r²SCAN+rVV10 run on amorphous SiO2 film surface with an areal OH density of 4.1/nm², reaction O-H* + Ru(EtCp)2 → O-Ru(EtCp)* + EtCpH (Ru(EtCp)2 = bis(ethylcyclopentadienyl)ruthenium) at a full inhibitor layer of butyltrihydroxysilane (bound by Si(nBu)(OH)3 + H* → SiC4H11O2* + H2O; 2.8 per nm²), less one molecule per cell,, lateral cell area: 1.45 nm² (remark: not checked against measurements; one patch of a glass that a learned potential made; the slab has a lower form) finished: reaction energy (from the separated reactants to the adsorbed products) = 0.28 eV
r²SCAN-D4//ωB97X-D3(BJ) run on gas-phase dissociative ionization e⁻ + CF3CF2CHF2 → n-C3F7⁺ + H + 2 e⁻, parent molecule: 1,1,1,2,2,3,3-heptafluoropropane finished: thermochemical threshold energy at 0 K = 13.27 eV
PBE0-D3(BJ) run on gaseous CH3C(CH2)NH2 finished: shortest C-H distance = 1.080 Å, longest C-H distance = 1.09 Å, shortest C-C distance = 1.330 Å, longest C-C distance = 1.49 Å, C-N distance = 1.39 Å, N-H distance = 1.01 Å
DFT-r2SCAN run on amorphous InGaZnO4 of low density (4.75 g/cm³), In atom (with a share of the trapped electrons; neighbours O at 2.28 and 2.30 Å; nearest metal Zn at 3.39 Å; 3.65 Å from the defect) at an O vacancy holding one H (charge -1; as H on metal; the missing O was bonded to 2 In and 1 Ga; nearest metals Ga at 1.6 Å, In at 2.3 Å, Ga at 3.3 Å, In at 3.6 Å and In at 3.7 Å) (remark: a learned potential made the glass; metals trap two of the electrons, and in HSE06 such forms are almost never as stable as charge +1) finished: gain of s electrons in the atom's sphere (relative to the same atom without the defect) = 0.44
scalar-relativistic LDA run on iron–lanthanum neutral-atom pair in isolation, lowest-energy state found, classical scattering from the repulsive branch, as a function of c.m. collision energy (remark: not checked against measurements) finished: momentum-transfer cross section (at 100 eV) = 3.88 Å², momentum-transfer cross section (at 300 eV) = 2.61 Å², momentum-transfer cross section (at 1000 eV) = 1.50 Å², momentum-transfer cross section (at 3000 eV) = 0.802 Å²
HSE06 (partly with r²SCAN force constants) + T-matrix and Boltzmann transport run on zinc-blende GaP (F-43m, cubic), Mo substituting for Ga, q = -1, defect density 1×10²⁰ cm⁻³, without phonon-carrier scattering (remark: the same calculation in r2SCAN missed its lab check on dopants that give free carriers; the defect's scattering is probably a little low; from a small supercell, whose images affect the defect strongly) finished: mean phonon-defect scattering rate from the force-constant change alone (0.5 THz) = 0.0023 ns⁻¹, mean phonon-defect scattering rate from the force-constant change alone (1 THz) = 0.036 ns⁻¹, mean phonon-defect scattering rate from the force-constant change alone (1.5 THz) = 0.21 ns⁻¹, mean phonon-defect scattering rate from the force-constant change alone (2 THz) = 1.2 ns⁻¹, mean phonon-defect scattering rate from the force-constant change alone (3 THz) = 19 ns⁻¹
transition-state theory on rev-vdW-DF2//r²SCAN+rVV10 run on pristine Ru(0001), (1,3-cyclohexadiene)(p-cymene)ruthenium adsorbed on a full inhibitor layer of acetic acid (bound by AcOH → C2H3O2* + ½ H2; 7.6 per nm²), supercell area 1.57 nm², p_gas = 10 Pa (remark: not checked against measurements; with estimated vibrations) finished: log10 of the equilibrium fractional coverage by the intact molecule, ignoring reactions (250 °C) = -11.3
dielectric-dependent range-separated hybrid r²SCAN run on free-standing InSe monolayer with an Cl adatom finished: most stable charge with Fermi level in mid gap = 1 e, highest stable charge = 1 e, lowest stable charge = -1 e
PBEsol + dilute-defect thermodynamics run on CaSi2 (R-3m, rhombohedral), substitutional Si (Si_Ca) in the off-centre configuration (remark: not checked against measurements) finished: effective formation energy at low temperature (stoichiometric crystal) = 1.27 eV
DFT-r2SCAN run on a-InGaZnO (In:Ga:Zn = 1:1:2), O atom (neighbours Zn at 1.92 Å (which has 4 O), In at 2.13 Å (5 O), Ga at 2.16 Å (4 O), In at 2.21 Å (6 O); 2.45 Å from the defect) at an O vacancy (charge 0; the missing O was bonded to 2 Ga and 1 Zn; nearest metals Ga at 1.6 Å, Ga at 1.6 Å, Zn at 2.4 Å, Zn at 3.2 Å and Zn at 3.6 Å) (remark: such values missed their lab check; a learned potential made the glass) finished: quadrupole coupling C_Q of ¹⁷O = -2.73 MHz, field-gradient asymmetry η = 0.32
rev-vdW-DF2//r²SCAN+rVV10 run on CF2 adsorbed on Si(100)-(2×1), with one H on each dimer atom, coverage 0.85 per nm², intact (remark: not checked against measurements; at best metastable, as a reacted form is lower in r2SCAN+rVV10) finished: adsorption energy (negative if bound) = -0.16 eV
RPBE//r²SCAN+rVV10 run on bare Si(001)-2×1 surface, reaction SiH2Cl2(g) → SiHCl2* + H* (dissociative adsorption; SiHCl2 goes to the Ge atom and H to the Si atom) at the two atoms of one dimer (bare Si and bare Ge), 2.36 nm² slab cell (remark: not checked against measurements) finished: adsorption energy before reaction (negative if bound) = 0.14 eV, reaction energy (from the separated reactants to the product) = -1.25 eV